Calculated properties

- 4H-SiC in P63mc, hexagonal: DFT-r2SCAN hole Fröhlich polaron binding energy 74 meV, electron polaron binding energy (Fröhlich model) 40 meV
- tetragonal PbO, hole-type charge carriers: HSE06 + SOC thermoelectric power at 900 K and a carrier density of 1e+18 cm⁻³ 715 μV/K, thermoelectric power at 900 K and a carrier density of 1e+19 cm⁻³ 516 μV/K, thermoelectric power at 900 K and a carrier density of 1e+20 cm⁻³ 318 μV/K, thermoelectric power at 900 K and a carrier density of 1e+21 cm⁻³ 125 μV/K
- PdP2S6 in C2, monoclinic: r2SCAN+rVV10 and r2SCAN averaged LO-phonon energy E_LO 36 meV
- Se2O5 in P21/c, monoclinic: r2SCAN+rVV10 mean phonon frequency ⟨ω⟩ for Se atoms 269 cm^-1, mean phonon frequency ⟨ω⟩ for O atoms 423 cm^-1
- BaSr2Si3O9 in P-1, electrons: HSE06 + SOC (S²σ/τ)_max at T = 300 K 2.8 ×10¹⁰ W/(m K² s), (S²σ/τ)_max at T = 600 K 7.6 ×10¹⁰ W/(m K² s), (S²σ/τ)_max at T = 900 K 13 ×10¹⁰ W/(m K² s)
- CuMg2V2O8 in P21/c, monoclinic, absolute temperature 300 K: DFT-r2SCAN frequency ω at which the normalized cumulative κ_L reaches 50% 69 cm^-1, frequency ω at which the normalized cumulative κ_L reaches 90% 212 cm^-1
- Ga2SnSe4 in Cccm, orthorhombic: r2SCAN+rVV10 (remark: has imaginary modes) most imaginary phonon frequency -49 cm^-1, maximum phonon frequency 290 cm^-1
- Ag2MgSiS4 in I-42m, tetragonal: DFT-r2SCAN average volume per atom 21.7 Å^3/atom